First-principles data

| Compound | Case | Method | Remark | Defect formation energy at the lowest-energy site, q = +1 [eV] | Most-stable-site formation energy (charge -1, only hydridic H counted at -1) [eV] |
|---|---|---|---|---|---|
| interstitial H in amorphous InGaZnO4 | mean over samples, Fermi level at the conduction band minimum, against ½H2 | r²SCAN | a learned potential made the glass; not checked against measurements | -1.22 | 0.78 |